First-principles data

With PET-OMat-S+D3(BJ) (machine-learned potential), we obtain for an isolated sheet of monoclinic Ga4SeS3 in No. 12 (1L nanosheet) a cleaving energy of 0.29 J/m².
Calculations on the point defect V_P^{0} (site 2 of 7) in monoclinic In7AlP7As in No. 6 (32-atom supercell) with GGA-PBEsol (remark: doubtful) yield a total spin magnetic moment of the cell of 0.345 μ_B and a largest on-site spin moment of 0.029 μ_B.
Calculations on LaLuS3 in Pnma with PET-OMAD-S (machine-learned potential) yield an average volume per atom of 23.7 Å^3/atom.
With r²SCAN+SOC, we obtain for the (110) surface of tetragonal Nb2CrRu in No. 123 (film thickness 4.4 Å) a calculated energy gap of 0.00 eV.